r2SCAN+rVV10 run on cesium hexachloropalladate (Cs2PdCl6) [Fm-3m] finished: calculated Eg = 1.5 eV
r2SCAN meta-GGA run on Dy1 Pb1 Pd1 Rh3 [R3m] finished: atomic volume = 18 Å^3/atom
r2SCAN+U run on manganese(III) bromide (MnBr3) [R-3c] finished: crystal density = 4.51 g/cm³, formation energy ΔEcp relative to the most competing phases = 148 meV atom⁻¹, electronic density of states at the Fermi level N(EF) = 0.46 per eV per atom
r2SCAN meta-GGA run on As2 Li2 Si1 [Cc] finished: formation energy = -0.5 eV atom⁻¹
r2SCAN meta-GGA run on Ni1 Pd1 [I41/amd] finished: atomic volume = 13 Å^3/atom
r2SCAN meta-GGA run on NaAl(CO3)2 [P-31c] finished: crystal density = 2.88 g/cm³, formation energy ΔEcp relative to the most competing phases = 6 meV atom⁻¹, atomisation energy per atom = 5.77 eV atom⁻¹
r2SCAN meta-GGA run on MgRh3 [Imm2] finished: net spin moment = 0.0 μB per atom
r2SCAN+rVV10 run on As2 Be1 Mg2 [I-42d] finished: crystal density = 3.39 g/cm³, formation energy ΔEcp relative to the most competing phases = 80 meV atom⁻¹, atomisation energy per atom = 3.26 eV atom⁻¹
r2SCAN0 run on BaSr2PbF8 [I4/mmm] finished: calculated Eg = 7.8 eV
r2SCAN meta-GGA run on Li2CoS2 [Cm] finished: atomic volume = 17 Å^3/atom
r2SCAN meta-GGA run on Cs2AgHgF6 [I4/mmm] finished: crystal density = 6.03 g/cm³, formation energy ΔEcp relative to the most competing phases = 4 meV atom⁻¹, atomisation energy per atom = 3.14 eV atom⁻¹
r2SCAN+rVV10 run on Cs1 Se4 Zr2 [P2/m] finished: formation energy = -1.6 eV atom⁻¹